Task: estimate the GGA-PBE result for Al2NP (P3m1) (remark: without LO-TO splitting).
Answer: highest zone-center phonon frequency 628 cm⁻¹

Task: estimate the GGA-PBEsol result for GeSi3O8 (Cmmm) (remark: without LO-TO splitting).
Answer: highest zone-center phonon frequency 900 cm⁻¹

Q: What does GGA-PBE give for CaBe2CS (P3m1) (+2.4% (0001) biaxial strain) (remark: without LO-TO splitting)?
A: The highest zone-center phonon frequency is 844 cm⁻¹.

Task: estimate the GGA-PBEsol result for K2Hg2AsSb (P-6m2) (remark: without LO-TO splitting).
Answer: highest zone-center phonon frequency 167 cm⁻¹

Q: What does PET-OMAD-S (machine-learned potential) give for a sheet of TaWMoS6 (+2.4% biaxial strain in its plane) (remark: without LO-TO splitting)?
A: The highest zone-center phonon frequency is 420 cm⁻¹.

Task: estimate the PET-OMAD-S (machine-learned potential) result for HfMoN2 (P-6m2) (-4.5% biaxial strain in the (0001) plane, other dimensions held) (remark: without LO-TO splitting).
Answer: highest zone-center phonon frequency 721 cm⁻¹

Task: estimate the PBE+D3(BJ) result for 1T-stannic selenide (P-3m1) (remark: without LO-TO splitting).
Answer: highest zone-center phonon frequency 240 cm⁻¹

Task: estimate the GGA-PBE result for Ag2HgO2 (I4/mmm) (remark: without LO-TO splitting).
Answer: highest zone-center phonon frequency 465 cm⁻¹